First-principles data

1. GaO3Sc (space group R32): GGA-PBE ΔH_f -2.6 eV/atom